Crystal	Symmetry	System	Theory	Remark	Surface energy per unit area [J m-2]
Pb4 Se3 Sn1 Te2	R3m	(11-20)-oriented surface, 8.9 Å film	r²SCAN+rVV10	doubtful: it includes the strain energy of another functional's geometry	0.4
HfTiO₄ (hafnium titanium oxide)	P2/c	(001)-oriented surface, 5.0 Å film	PBEsol	-	1.2